Relaxed structures from a DFT study of Al on Zr's site next to Ga on Hf's site in HfZrO4 (Pc); polar orthorhombic phase, Hf and Zr in alternate (001) planes

They can include metastable forms, forms that only their symmetry keeps from distorting, and reference structures, such as a clean host or a free molecule. Many lattices were held, and may come from another functional. Learned potentials proposed many of the starting structures, and made any amorphous part.

A supercell with the defect (1 Al, 1 Ga, 23 Hf, 96 O and 23 Zr atoms, charge -2), relaxed in r2SCAN:
144
Lattice="-5.2731 -10.1022 5.0861 -5.25 5.0511 -10.1482 5.2808 -5.0511 -10.1641" pbc="T T T"
Al -0.321 -1.256 -17.514
O -1.384 -4.858 -16.514
O -1.405 0.12 -16.481
O -0.699 -2.183 -15.894
Hf -2.432 -6.229 -15.245
Hf 0.192 -3.867 -15.229
Hf -2.457 -1.181 -15.205
O -3.805 -5.231 -13.957
O -1.179 -4.858 -13.974
O -3.822 -0.152 -13.984
O -1.19 0.186 -13.955
O -1.913 -7.23 -13.455
O -4.545 -7.892 -13.423
O -4.553 -2.876 -13.399
O 0.706 -2.895 -13.393
O -1.93 -2.169 -13.399
Zr -2.765 -8.934 -12.699
Zr -5.402 -6.244 -12.679
Zr -0.13 -6.228 -12.696
Zr -2.779 -3.861 -12.671
Zr 2.505 -3.881 -12.674
Zr -0.148 -1.187 -12.692
Zr -2.822 1.163 -12.62
O -4.141 -10.361 -11.534
O -3.909 -0.329 -11.469
O -1.432 -9.929 -11.402
O -4.036 -5.263 -11.394
O 1.225 -5.236 -11.407
O -1.405 -4.88 -11.414
O 3.862 -4.898 -11.357
O -1.356 0.211 -11.395
O -3.363 -7.941 -10.857
O -5.996 -7.285 -10.874
O -0.732 -7.26 -10.891
O 1.919 -2.854 -10.873
O -5.979 -2.231 -10.856
O -0.724 -2.185 -10.866
O -3.312 -2.903 -10.813
O -3.393 2.168 -10.78
Hf -2.46 -11.285 -10.165
Hf -5.093 -8.992 -10.202
Hf -2.457 -6.241 -10.159
Hf 0.191 -3.87 -10.163
Hf -2.475 -1.124 -10.152
Hf 0.177 -8.92 -10.146
Hf 2.899 -6.269 -10.067
Hf -5.068 -3.877 -10.139
Ga -5.015 1.539 -9.747
O -6.417 0.307 -8.962
O -3.833 -10.296 -8.928
O -1.19 -9.922 -8.881
O -3.815 -5.24 -8.872
O 1.474 -5.219 -8.894
O -6.441 -4.864 -8.87
O -1.187 -4.865 -8.902
O -3.845 -0.022 -8.892
O -1.184 0.196 -8.883
O 4.211 -4.964 -8.801
O -4.561 -7.943 -8.362
O 0.717 -7.91 -8.355
O -1.92 -7.23 -8.363
O -4.552 -2.838 -8.35
O -1.933 -12.271 -8.333
O -7.208 -7.22 -8.299
O 0.699 -2.883 -8.347
O -7.175 -2.12 -8.339
O -1.955 -2.138 -8.322
O 3.363 -7.17 -8.207
O -4.582 2.423 -8.115
Zr -5.403 -1.113 -7.665
Zr -0.135 -11.296 -7.598
Zr -2.784 -8.92 -7.63
Zr 2.504 -8.9 -7.627
Zr -5.408 -6.26 -7.602
Zr -0.141 -6.222 -7.624
Zr -2.781 -3.851 -7.614
Zr 2.53 -3.894 -7.617
Zr -8.038 -3.844 -7.6
Zr -0.148 -1.182 -7.623
Zr -2.796 1.266 -7.571
O -9.308 -5.239 -6.352
O -1.403 -4.857 -6.353
O -4.018 -10.3 -6.348
O 1.223 -10.268 -6.328
O -1.402 -9.907 -6.326
O -4.042 -5.226 -6.323
O 1.223 -5.243 -6.343
O -6.672 -4.851 -6.318
O -4.041 -0.19 -6.327
O -1.408 0.202 -6.321
O -0.718 -12.32 -5.803
O -3.353 -7.896 -5.824
O 1.913 -7.913 -5.773
O -5.975 -7.255 -5.79
O -0.711 -7.244 -5.824
O -3.333 -2.852 -5.783
O 1.924 -2.86 -5.816
O -8.633 -2.817 -5.839
O -5.976 -2.184 -5.809
O -0.714 -2.185 -5.795
O -3.322 2.152 -5.698
Hf -2.433 -11.284 -5.086
Hf -5.073 -8.939 -5.078
Hf 0.181 -8.913 -5.06
Hf -7.706 -6.223 -5.069
Hf -2.439 -6.22 -5.076
Hf -5.081 -3.857 -5.071
Hf 0.186 -3.876 -5.095
Hf -2.447 -1.165 -5.072
Hf 0.192 -14.03 -5.024
O -8.909 -5.055 -3.936
O -3.816 -10.292 -3.818
O -1.188 -9.941 -3.806
O -3.788 -5.239 -3.793
O -6.372 -4.881 -3.792
O -1.178 -4.857 -3.846
O -3.82 -0.186 -3.8
O -1.181 0.183 -3.777
O -1.928 -12.308 -3.296
O -4.555 -7.934 -3.282
O -1.914 -7.27 -3.331
O -7.179 -7.202 -3.259
O -4.564 -2.866 -3.264
O 0.706 -2.865 -3.29
O -1.931 -2.168 -3.266
Zr -2.771 -8.914 -2.536
Zr -5.391 -6.239 -2.526
Zr -0.146 -6.19 -2.489
Zr -2.77 -3.864 -2.514
Zr -0.151 -1.224 -2.495
O -1.541 -5.023 -1.376
O -4.049 -10.292 -1.252
O -1.423 -9.934 -1.241
O -4.106 -5.209 -1.232
O -3.374 -7.882 -0.747
O -6.005 -7.261 -0.714
O -3.354 -2.853 -0.669
O -0.729 -2.275 -0.676
Hf -2.462 -11.293 0.025
Hf -5.092 -8.937 0.006
Hf -2.46 -6.204 -0.009
O -3.827 -10.273 1.264
O -3.829 -5.226 1.278
O -4.561 -7.911 1.779
